Computed values

ZrCoBC, thin film exposing the (100) face, thickness t ≈ 10 Å (ordered-cell indices), Fe substitution at the outermost Co sites
functional: DFT (PBEsol)
magnetic moment per atom: 0.14 μB/atom

trigonal BaFeO6I (space group P312), (11-20) slab, 7.9 Å slab
functional: TASK
remark: not the ground state
magnetic moment per atom: 0.41 μB/atom

trigonal Ta2VO6 (space group P-31m), (11-20) slab, 5.2 Å slab
functional: LDA+U
magnetic moment per atom: 0.33 μB/atom

monoclinic Ti2MnTe6 (space group C2/m), freestanding sheet, layer count 2
functional: TM
magnetic moment per atom: 0.34 μB/atom

tetragonal V8Ni (space group I4/mmm), (100) slab, 13.0 Å slab
functional: DFT (PBEsol)
magnetic moment per atom: 0.24 μB/atom

rhombohedral RaRhF6 (space group R-3m), (11-20) slab, 11.4 Å slab
functional: DFT (r2SCAN)
magnetic moment per atom: 0.12 μB/atom

cubic TiIrCoSi (space group F-43m), (110) slab, 10.4 Å slab
functional: DFT (LDA)
remark: not the ground state
magnetic moment per atom: 0.15 μB/atom

trigonal RbCrSe2 (space group P-3m1), (11-20) slab, 3.8 Å slab
functional: optB86b-vdW+U+SOC
magnetic moment per atom: 0.75 μB/atom

cubic Ta2Co6B (space group Fm-3m), (111) slab, 4.2 Å slab
functional: DFT (PBEsol)
magnetic moment per atom: 0.32 μB/atom

monoclinic LuScV3O8 (space group Cm)
functional: TM
magnetic moment per atom: 0.38 μB/atom

MnAu2Zn (space group Fm-3m)
functional: BEEF-vdW
magnetic moment per atom: 0.98 μB/atom
lab value: MnAu2Zn (B2, Pm-3m): saturation moment per atom 1.15 μB

BaTiNiAs2, thin film exposing the (100) face, thickness ≈ 12 Å
functional: hybrid DFT (HSE06)
magnetic moment per atom: 0.13 μB/atom